Computed values

crystal	symmetry	system	functional	remark	result
AgVF6	C2/m	-	HSEsol+SOC	-	computed E_gap 2.1 eV
Nb2Sn3	Cmce	-	HSE03	-	DOS within ~0.4 eV of EF 0.479 states/eV per atom
LuPdAl	P-62m	(10-10) surface, 12.4 Å film	PBEsol	-	surface energy γ 1.7 J/m2
ordered In0.25Al0.125Ga0.625Sb0.25As0.75	Fmm2	-	PBEsol	-	mean atomic volume 26 Å^3/atom
TaNb8	-	(100)-oriented film, about 10 Å thick	HSE06	-	E_vac − EF 3.6 eV
(001)-oriented Sr2Pd surface	Pnma	9.6 Å film	HSE06	-	E_vac − EF 2.4 eV
HfTaVC2	R3m	neutral Ta-on-Hf antisite defect, 35-atom cell, from the pure elements	LDA	doubtful: it includes the strain energy of another functional's geometry	defect formation enthalpy ΔHf 0.2 eV
(10-10)-oriented PtCu2 surface	P-3m1	11.6 Å film	r2SCAN	-	E_vac − EF 5.0 eV